Calculated properties

With RPBE//rev-vdW-DF2, we obtain for H2 adsorbed on the Mo(110) surface with 2.3 preadsorbed EtCp ligands per nm² (simulation cell of 1.75 nm² in the surface plane) (remark: the same calculation in rev-vdW-DF2 missed its lab check on clean surfaces; an adsorbed state may be short-lived; it may split as it lands) an adsorption energy ΔE_ads (exothermic negative) of 0.27 eV.
With RPBE, we obtain for Sn diffusion in bulk Cu (remark: the same calculation in r2SCAN missed its lab check) a migration energy of the substitutional tin–copper vacancy complex of 0.73 eV.
Calculations on Re_Zn in cubic ordered Mg0.25Zn0.75Se (P-43m, no. 215) (ordered alloy) with r²SCAN with HSE06 band edges (remark: spin-orbit coupling matters here, and is left out; less sure for a partly filled d or f shell; the host's gap may be too narrow) yield a (2+/+) CTL above the VBM of 0.82 eV and a (2+/+) CTL below the CBM of 1.82 eV.
Calculations on Cu on the Ir site at the metastable IrAl(110)‖O-terminated α-quartz SiO2(0001) coincidence interface (areal solute density 1/1.27 nm⁻², commensurate 10:6 surface cells, θ = 0°, ε(SiO2) = 1.4%, -0.6%) with RPBE (remark: the same calculation in r2SCAN missed its lab check; an idealized interface, with no sites tried inside the SiO2; the partner has distorted; the clean interface may be only metastable; the conductor would break within itself first; the fracture surfaces are metastable; the bare oxygen-rich face may have a lower form) yield a Rice-Wang ΔW_sep per solute, solute retained on the cleaved IrAl surface (< 0 embrittling) of 0.26 eV.